Calculated properties

## NbOI2-structured monolayer NbOBr2, εxx = εyy = +2%, geometry optimized from a polar structure
GGA-PBEsol results
remark: not checked against measurements
2D stress along the metal-oxygen chain axis (positive if tensile): 1.90 N/m
2D stress along the halogen-bridged axis (positive if tensile): 1.38 N/m